Computed values

Within r2SCAN+rVV10, a 3-atom titanium cluster supported on bare β-Si3N4(0001) (most stable isomer identified, with any surface reaction) (remark: may include a change of the surface itself; it reacts with the surface, and a lower structure may well be missing; the surface is metastable, as it has a lower form) is found to have a net Bader charge on the cluster of 5.85 e, a net Hirshfeld spin moment on the cluster of 0.0 μB and an adhesion energy against the free cluster frozen in this shape (positive if bound) of 18.01 eV.